DFT results

When ordered CrSI0.5Br0.5 [Pmm2] is calculated with r²SCAN+rVV10, the largest phonon frequency in the Brillouin zone is 369 1/cm, the average phonon frequency ⟨ω⟩ is 204 1/cm, the Debye temperature from the mean lattice vibrational frequency is 391 K, the width of the widest forbidden frequency range between phonon bands is 16 1/cm, the energy of zero-point lattice vibrations is 37.9 meV atom⁻¹ and the constant-volume specific heat capacity at 298 K is 0.363 kJ/(kg K). When Ni2Si [Pnma] is calculated with r²SCAN, the largest phonon frequency in the Brillouin zone is 415 1/cm, the average phonon frequency ⟨ω⟩ is 241 1/cm, the Debye temperature from the mean lattice vibrational frequency is 462 K, the width of the widest forbidden frequency range between phonon bands is 62 1/cm, the energy of zero-point lattice vibrations is 44.8 meV atom⁻¹ and the constant-volume specific heat capacity at 298 K is 0.454 kJ/(kg K).